| Crystal | Symmetry | Functional | Result |
|---|---|---|---|
| monoclinic Cu2ZnSiTe3S | Cm | r²SCAN+rVV10 | mass density 5.54 g/cm³; E_hull (compound itself excluded from the hull) 45 meV atom⁻¹; crystal binding energy relative to isolated atoms 3.46 eV per atom |
| orthorhombic MgPt2Ga2 | Pmmn | DFT-r2SCAN | magnetic moment per atom 0.0 μB/atom |